1. monoclinic HfO2, Al substituting for Hf (Al_Hf), q = -1, n_def = 1 × 10²⁰ cm⁻³, no scattering by free carriers: HSE06 (partly with r2SCAN force constants) + T-matrix and Boltzmann transport (remark: the same calculation in r2SCAN missed its lab check on dopants that give free carriers; the defect's scattering is probably a little low; the host's anharmonic force constants fit less well than usual) average inverse relaxation time for phonon-defect scattering at 1.5 THz 3.5 ns⁻¹, average inverse relaxation time for phonon-defect scattering at 2 THz 12 ns⁻¹, average inverse relaxation time for phonon-defect scattering at 3 THz 57 ns⁻¹, average inverse relaxation time for phonon-defect scattering at 4 THz 69 ns⁻¹, average inverse relaxation time for phonon-defect scattering at 6 THz 72 ns⁻¹, average inverse relaxation time for phonon-defect scattering at 8 THz 120 ns⁻¹
2. α-cristobalite SiO2 (101) with silanol number αOH = 4.9 nm⁻² (single silanols), surface O atom (bonded to H and Si, and to Ru of the adsorbate; 0.3 Å below the adsorbate-free surface's top heavy atom) beside the adsorbed product of the step O-Ru(C5H5)* + H2 → O-RuH* + CpH (earlier: RuCp2 binds at O-H and loses Cp as CpH), at a coverage of 0.61/nm²: r2SCAN ΔSCF on r2SCAN+rVV10 geometries (remark: its lab check passed, but had no case like this; the product may have lower forms) O 1s XPS binding energy referred to the vacuum level of the surface before adsorption and calibrated to a single measured peak 539.44 eV, O 1s CLS relative to the substrate component 1.47 eV, initial-state part of BE(O 1s) − BE(substrate O 1s) 1.29 eV, final-state (screening) contribution to the O 1s binding energy shift from the substrate line 0.18 eV